{"formula": "low-density amorphous structure of InGaZnO4 at 4.75 grams per cubic centimetre", "case": "O atom (bonded to 1 In, 1 Ga and 2 Zn; 3.89 Å from the defect) at interstitial H (charge -1; as a hydroxyl; nearest metals Ga at 2.4 Å, Zn at 2.5 Å, In at 2.5 Å, Zn at 3.0 Å and In at 3.0 Å)", "xc": "r²SCAN", "remark": "not checked against measurements; a learned potential made the glass; it may ionize in a larger cell; metals trap two of the electrons, and in HSE06 such forms are almost never as stable as charge +1; without the cell's charged background, about 0.2 eV higher per unit of positive charge; with the core hole its sign may differ", "O 1s XPS binding energy shift (initial-state approximation) referenced to the mean of all O sites in the defect-free film [eV]": 0.09, "initial-state oxygen 1s core-electron binding energy minus that of the same atom without the defect [eV]": 0.04}